Computed values

Formula, Space group, Theory, Result
CuPSe3, P4_2/mnm, r²SCAN, band-gap shift per unit pressure -62.9 meV/GPa; computed band gap volume deformation potential 1.41 eV; bulk modulus under hydrostatic loading 22.3 GPa
Ba6Zn5In, Cmmm, r²SCAN, bare Drude plasma energy 3.64 eV; smallest principal Drude plasma energy ħω_p 3.29 eV; position of the lowest plasmon resonance 3.58 eV; transparency window width above the plasmon energy 0.00 eV; −Re(ε)/Im(ε) at a wavelength of 633 nm 0.38; solar absorptance αs (opaque) 35 %
Sc5Pd6Ga, Immm, r²SCAN, electronic density of states at the Fermi level N(EF) 0.55 per eV per atom
Sr3Cu11, Immm, r²SCAN, R(450 nm) 53 %; R(550 nm) 59 %; R(633 nm) 63 %; R(650 nm) 64 %
Au14GeSb, Amm2, r²SCAN, magnitude of the Sb quadrupole coupling constant 99.4 MHz; highest Sb NQR frequency 29.1 MHz
C15H10CdO6, P2/c, HSE, computed energy band gap 3.31 eV
Y2SnSi2, P4/mbm, r²SCAN, electric field gradient Vzz at Y 6.28 ×10²¹ V/m²; asymmetry parameter of the electric field gradient at Y 0.39; electric field gradient Vzz at Sn -18.4 ×10²¹ V/m²; asymmetry parameter of the electric field gradient at Sn 0.00; electric field gradient Vzz at Si -3.36 ×10²¹ V/m²; asymmetry parameter of the electric field gradient at Si 0.50
Li3RuH7, P4_2/mnm, HSE, computed energy band gap 3.83 eV
Ba2IrNbO6, Fm-3m, r2SCAN shifted to the HSE06 gap, "lowest photon energy with direct absorption coefficient α_dir ≥ 10 μm⁻¹ 3.90 eV; linear absorption coefficient (direct transitions, 589 nm) 0.00 per μm; ideal solar cell efficiency for a 0.5 μm thick absorber with direct absorption only 1.2 %"
Na6OsO6, R-3, r²SCAN, absolute local spin moment on Os including SOC 0.86 Bohr magnetons
Ti3CO, C2/c, r²SCAN, mean atomic volume 11.7 Å³ per atom
Zr2V3Ge4, Pnma, r²SCAN, average volume of zirconium atoms by Bader partitioning 14.5 Å³; average volume of vanadium atoms by Bader partitioning 11.4 Å³; average volume of germanium atoms by Bader partitioning 20.0 Å³
RbZn2(HPO4)(PO4), P-1, r²SCAN, electric field gradient Vzz at Rb -3.78 ×10²¹ V/m²; asymmetry parameter of the electric field gradient at Rb 0.98; magnitude of the Rb quadrupole coupling constant 12.2 MHz; highest Rb NQR frequency 7.01 MHz; electric field gradient Vzz at H 2.67 ×10²¹ V/m²; asymmetry parameter of the electric field gradient at H 0.12
CoMnO4, Pmc2_1, r2SCAN+U+rVV10, single-crystal elastic constant C44 11.9 GPa; single-crystal elastic constant C55 13.0 GPa; single-crystal elastic constant C66 118 GPa
LaGa2Bi, P4/mmm, r2SCAN+rVV10, 5d orbital population per La atom (occupied states) 2.4; occupied La 5d band centre relative to EF -2.68 eV; 4f orbital population per La atom (occupied states) 0.2; occupied La 4f band centre relative to EF -1.35 eV; 4s orbital population per Ga atom (occupied states) 1.4; occupied Ga 4s band centre relative to EF -5.48 eV
Yb2WO6, P2/c, HSE, computed minimum direct band gap 4.47 eV
Sc2VRu5Si2, P4/mbm, r²SCAN, 3p orbital population per Si atom (occupied states) 2.7; occupied Si 3p band centre relative to EF -4.29 eV
La2H5, I4_1/amd, r²SCAN, average volume of lanthanum atoms by Bader partitioning 21.6 Å³; average volume of hydrogen atoms by Bader partitioning 9.1 Å³
Sr3Cu2IrO9, P-3m1, r²SCAN, magnetic moment per atom 0.00 μB per atom
C13H3BBr6F2N2S, P-1, r2SCAN+rVV10, average QTAIM charge of C 0.11 e; average QTAIM charge of H 0.12 e; average QTAIM charge of B 2.43 e; average QTAIM charge of N -1.50 e; average QTAIM charge of S 0.39 e; average QTAIM charge of Br 0.03 e
La2Rh3AuGe4, P-4m2, r²SCAN, La-5d N(EF) per eV per La atom 0.71; La-4f N(EF) per eV per La atom 0.077; Rh-4d N(EF) per eV per Rh atom 0.65; Au-5d N(EF) per eV per Au atom 0.18; Ge-4s N(EF) per eV per Ge atom 0.032; Ge-4p N(EF) per eV per Ge atom 0.44
Hf6AuSn, Pm-3, r²SCAN, L* 84; CIE a* 0.00; color parameter b* 7; chroma C* 7
NiCu6Au5, Cmmm, r²SCAN, average QTAIM charge of Ni 0.12 e; average QTAIM charge of Cu 0.30 e; average QTAIM charge of Au -0.39 e
LiTaO2F2, P21/c, r²SCAN, me* 6.20 m₀